Calculated properties

Within HSE06 + spin-orbit coupling, In0.8125Al0.1875As0.5P0.5/Ga0.0625In0.9375P grown on InP(001) is found to have a conduction band offset Ec(second layer) − Ec(first layer) of -0.0245 eV, a valence band offset Ev(first layer) − Ev(second layer) of 0.144 eV, a theoretical Eg(first layer) of 1.25 eV and a theoretical Eg(second layer) of 1.36 eV.
calcite-type GaBO3 (R-3c, rhombohedral) was studied in r2SCAN, where its E_form equals -2.34 eV per atom.
Within r2SCAN+rVV10, LaSn3(111) (Pm-3m)/Mg2Ge(111) (Fm-3m) is found to have a shortest interfacial contact distance of 2.86 Å and an interface dipole Δ of 0.750 eV.
the interface between Cu3Au(111) and La2SiO5(−101) was studied in r2SCAN+rVV10, where its equilibrium interfacial distance d0 equals 1.96 Å.
Within r2SCAN+rVV10 with HSE06 band edges, Au2O3(010) (Fdd2) with an Ag(111) (Fm-3m) overlayer (remark: this method failed a lab check: a barrier's change between two metals on one substrate) is found to have a Schottky barrier height for electrons of 1.46 eV and a Schottky barrier height for holes of 1.04 eV.
Within r2SCAN+rVV10, Bi2Te2Se(0001) (R-3m)/BaO2H2(001) (P2_1/c) is found to have an interfacial work of separation of 0.245 J m-2, a shortest interfacial contact distance of 3.21 Å and an interface dipole Δ of 0.291 eV.
Experimentally, Co on CdTe has a Schottky barrier for electrons of 0.7 eV (single crystal, n-type, chemically etched (Br in methanol) surface, approximate, I-V). Within r2SCAN+rVV10 with HSE06 band edges, CdTe(110) (F-43m) with a Co(111) (Fm-3m) overlayer (remark: this method failed a lab check: a barrier's change between two metals on one substrate) is found to have a Schottky barrier height for electrons of 0.0579 eV and a Schottky barrier height for holes of 1.23 eV.
Within r2SCAN+rVV10, ScPd3(111) (Pm-3m)/AlF3(0001) (R-3c), coincidence cell 2 (remark: this method failed a lab check: work of separation) is found to have an interfacial work of separation of 1.21 J m-2.
Tm on top of InAlP2(001) was studied in r2SCAN, where its energy per unit interface area equals -2.74 J m-2.
P-43m Cu3VS4(110) on Ia-3 In2O3(110) was studied in r2SCAN+rVV10 with HSE06 band edges, where its valence band offset Ev(film) − Ev(substrate) equals 1.99 eV and its conduction band offset Ec(film) − Ec(substrate) equals 1.38 eV.
Within r2SCAN+rVV10, NdZn(100) (Pm-3m)/Ag2BaS2(0001) (P-3m1), coincidence cell 2 is found to have a shortest interfacial contact distance of 2.86 Å and an interface dipole Δ of -0.516 eV.
Within r2SCAN+rVV10, monolayer SnO in contact with Sb(01-12) is found to have an ideal work of separation (unrelaxed) of 0.299 J m-2, a monolayer–substrate separation of 3.54 Å, a WF of the contact of 4.25 eV and a change in vacuum level upon adsorption of the 2D material of -0.191 eV.
Al0.6875In0.3125N/GaN grown on Al0.6875In0.3125N(0001) was studied in HSE06 + spin-orbit coupling, where its conduction band offset Ec(second layer) − Ec(first layer) equals 0.0588 eV and its theoretical Eg(second layer) equals 2.98 eV.
Im-3m Li(110) on Pm-3m YPt3(111) was studied in r2SCAN+rVV10, where its interfacial work of separation equals 2.40 J m-2, its shortest interfacial contact distance equals 2.39 Å and its junction contact potential equals -1.16 eV.
MoSi2 on top of AlP(001) was studied in r2SCAN, where its energy per unit interface area equals 1.98 J m-2.
CdGeN2 (Pna2_1, orthorhombic) was studied in r2SCAN, where its ρ equals 6.74 g/cm^3, its ΔE vs. competing phases equals -7 meV/atom and its atomization energy per atom equals 3.74 eV per atom.
SnV3 (Cmcm, orthorhombic) was studied in r2SCAN, where its magnetic moment equals 0.14 μB per atom.
BaMg2As2(0001) (P-3m1)/Si(110) (Fd-3m), coincidence cell 2 was studied in r2SCAN+rVV10, where its interfacial work of separation equals 1.06 J m-2, its shortest interfacial contact distance equals 2.49 Å and its interface dipole Δ equals -1.91 eV.
Within r2SCAN+rVV10, HfH2(101) (I4/mmm)/TiC(100) (Fm-3m), coincidence cell 2 is found to have an interfacial work of separation of 2.51 J m-2, a shortest interfacial contact distance of 1.91 Å and a junction contact potential of -0.794 eV.
Within r2SCAN+rVV10, Cu2GeTe3(010) (Imm2)/Cu2SnTe3(010) (Imm2), coincidence cell 2 is found to have an interfacial work of separation of 0.875 J m-2, a shortest interfacial contact distance of 2.57 Å and a junction contact potential of 0.181 eV.
Hg2GeSe4(001) (I-4)/Si(100) (Fd-3m) was studied in r2SCAN+rVV10, where its shortest interfacial contact distance equals 2.25 Å and its interface dipole Δ equals 0.199 eV.
R-3m TlBiTe2(10-14) on P-4m2 CdZnTe2(100) [zincblende (110)] was studied in r2SCAN+rVV10, where its interfacial work of separation equals 0.469 J m-2, its shortest interfacial contact distance equals 2.90 Å and its interface dipole Δ equals -0.499 eV.
Within r2SCAN+rVV10, Ti2AlC(0001) (P6_3/mmc)/MgBr2(0001) (P-3m1) is found to have a shortest interfacial contact distance of 3.69 Å and an interface dipole Δ of 0.400 eV.
Within r2SCAN+rVV10, Cu3TaSe4(110) (P-43m)/LiO(10-12) (P6_3/mmc), coincidence cell 3 is found to have an interfacial work of separation of 0.714 J m-2, a shortest interfacial contact distance of 1.89 Å and an interface dipole Δ of 1.53 eV.